Computed values

SnGe$_{7}$S$_{2}$Se$_{6}$ [Pm, #6], +1.6% equibiaxial strain in (001), other strain components zero by PBE0@PBE → calculated smallest direct gap 1.890 eV
NaCl-type SnSe by SevenNet-0 (machine-learned potential) (remark: doubtful: it includes the strain energy of another functional's geometry) → energy relative to the Pnma structure 6.01 meV/atom
Ca$_{2}$F$_{3}$Cl [R3m, #160] by SevenNet-0 (machine-learned potential) → lowest optical phonon at the zone centre (negative if imaginary) 93.55 cm⁻¹
CuScI$_{3}$Br [Cm, #8] by LDA → calculated smallest direct gap 0.308 eV
Fe$_{3}$Co$_{10}$Pd [P3m1, #156] by EAM (force field) → shear modulus (Hill average) 52.98 GPa, Young's modulus (Hill average) 144.0 GPa, elastic constant C11 234.3 GPa, elastic constant C12 157.1 GPa, elastic constant C13 109.7 GPa, elastic constant C33 313.4 GPa
NbTa$_{2}$MoC$_{4}$ [Cmm2, #35] by GGA-PBE → energy of formation -0.22 eV/atom
TiRuIrAl [P4mm, #99], ε_[001] = +3%, uniaxial by GGA-PBE → calculated band gap 0.00 eV
Ti$_{4}$AlGeC$_{2}$ [P$\bar{6}$m2, #187], +2.4% equibiaxial strain in (0001), other strain components zero by GGA-PBE → density of states within about 0.2 eV of the Fermi level 0.396 states/eV per atom, energy relative to the unstrained cell 16.89 meV/atom, mean in-plane stress, positive in tension 8.020 GPa